DFT results

r2SCAN predicts that an O atom (bonded to 2 Ga and 1 Zn; 2.89 Å from the defect) at an O vacancy holding one H (charge +1; as H on metal; the missing O was bonded to 1 Ga and 2 Zn; nearest metals Ga at 1.7 Å, Zn at 1.8 Å, Zn at 2.4 Å, Zn at 3.3 Å and Zn at 3.4 Å) in amorphous InGaZnO4 of low density (5.53 g/cm³) (remark: not checked against measurements; a learned potential made the glass; without the cell's charged background, about 0.2 eV higher per unit of positive charge; with the core hole its sign may differ) has an initial-state O 1s binding energy relative to the average for oxygen in the defect-free film of 0.44 eV and an initial-state oxygen 1s core-electron binding energy minus that of the same atom without the defect of 0.07 eV. r²SCAN+rVV10 predicts that a free-standing slab model of the (011) surface of polar orthorhombic Pmn2_1 HfO2 containing 5 cation layers (indexed on a 3.4 × 5.1 × 3.8 Å cell, 1×2 cell, with 1 × (O²⁻ added on the positive face and O²⁻ taken off on the negative face) per 87 Å² cell) (remark: the same calculation in HSE06 missed its lab check; it may have no barrier to the lower form; only metastable; the k-mesh can miss a band edge) has an ionization energy (IE) from the bulk VBM at the face with positive polarization charge of 7.38 eV and a bulk-based ionization potential (IP) of the negative polar face of 7.92 eV. rev-vdW-DF2 with spin-orbit coupling predicts that the MoS2/Ga2S3 heterobilayer with polar α-In2Se3-type Ga2S3 (commensurate 2×2/√3×√3 heterobilayer, twist angle 30°, strain applied to the polar layer, whose dipole points away from MoS2 on its 6-fold coordinated face) (remark: not checked against measurements) has a valence band maximum of MoS2 relative to that of the polar layer of 0.951 eV and an E_VBM(MoS2) − E_vac(below the polar layer) of -4.700 eV. rev-vdW-DF2 predicts that AlH(N(CH3)3) on Al3Ti(110) terminated by aluminum has a net Bader charge of the adsorbate of -0.23 e, an adsorption-induced work function change at a coverage of one adsorbate per 1.4 nm² of -1.25 eV and a highest harmonic wavenumber of the adsorbate of 3042 cm^-1.